When AlMe3 adsorbed on fluorinated β-Ga2O3(010), with 2.9 terminal F and 8.7 bridging F per nm² (coverage 0.73 per nm², reacted: split into AlC2H6 (on F) and CH3 (on Ga), 1 Al-C bond opened) is calculated with HSE06-D3//r2SCAN+rVV10 (remark: not checked against measurements; counts from the monomer, though the vapour can be largely dimers; the surface is metastable, as it has a lower form; other products may be lower), the E_ads for reactive adsorption from the gas phase (negative if exothermic) is -3.55 eV.
When (Y,Ge):Hf₀.₅Zr₀.₅O₂, tetragonal P42/nmc, 12.5% Y plus 6.25% Ge cation-site substitution with compensating vacancies on 3.12% of O sites (unstressed, disorder represented by a single Hf₁₃Zr₁₃Y₄Ge₂O₆₂ quasirandom cell) is calculated with r2SCAN+rVV10 (remark: not checked against measurements; the tetragonal cell is distorted, and is tetragonal only on average), the mean high-frequency relative permittivity is 4.74.
When a V_O filled by one H in amorphous In-Zn-O, In:Zn = 5:1 (charge state -1, H bonded to two In atoms (1.75 and 2.21 Å), closest O 2.79 Å away from H) is calculated with r2SCAN (remark: a learned potential made the glass; this method's wavenumbers just missed their lab check), the maximum harmonic vibrational wavenumber of H is 1626 1/cm and the Q_B(H) is -0.42 e.
When VOCl₃ + Si₂H₆ → VO(SiH₃)Cl₂ + SiH₃Cl (silylation, gas phase) is calculated with transition-state theory with Eckart tunneling on CCSD(T)//ωB97X-D3(BJ) (remark: not checked against measurements; its basis overbinds saddles with such heavy atoms, so the barrier is probably too low), the log10 rate constant (cm3 molecule-1 s-1, 100 °C, high-P limit) is -35.5, the log10 rate constant (cm3 molecule-1 s-1, 200 °C, high-P limit) is -31.1, the log10 rate constant (cm3 molecule-1 s-1, 300 °C, high-P limit) is -28.2 and the log10 rate constant (cm3 molecule-1 s-1, 400 °C, high-P limit) is -26.1.
We ran r2SCAN on the Σ3 (111)[1-10] symmetric tilt grain boundary in rock-salt MgO and found that its smallest Mg-Mg interatomic spacing is 2.55 Å, its shortest Mg–O separation is 2.10 Å and its smallest O-O interatomic spacing is 2.97 Å.
We ran r2SCAN ΔSCF on an O atom (of a hydroxyl; neighbours Ga at 1.85 Å (which has 4 O), Zn at 1.97 Å (4 O); H at 1.010 Å; 1.01 Å from the defect) at interstitial H (charge -1; as a hydroxyl; nearest metals Zn at 2.4 Å, Ga at 2.4 Å, Zn at 2.4 Å, Zn at 2.7 Å and Zn at 2.7 Å) in a-Ga-Zn-O (cation ratio Ga:Zn = 1:2) (remark: a learned potential made the glass; metals trap two of the electrons, and in HSE06 such forms are almost never as stable as charge +1; without the cell's charged background, about 0.2 eV higher per unit of positive charge) and found that its oxygen 1s core-level binding energy minus its mean value in the film without defects is 0.75 eV.
When the gas-phase reaction cyclo[C(CH(CH3)2)CH2CH2C(CH3)CHCH] → cyclo[C(C(CH3)2)CH2CHC(CH3)CHCH] + H2 is calculated with transition-state theory on ωB97M-V//PBE0-D3(BJ) with Lindemann falloff (remark: this method missed its lab check on main-group rates), the log10 of the rate constant in s⁻¹ at 300 °C in 100 Pa of N₂ is -28.3.
When Mg/Ta co-substituted wurtzite AlN with cation-site fractions of 25% Mg and 12.5% Ta ((0001) film biaxially strained by +3%, one Al₃₀Mg₁₂Ta₆N₄₈ SQS, P reversal in 48 f.u., lowest path found, path unconstrained) is calculated with r2SCAN+rVV10, the saddle-point volume per cation site is 22.87 Å3, the axial ratio c/a at the transition state is 1.451 and the calculated energy band gap (at the transition state) is 2.18 eV.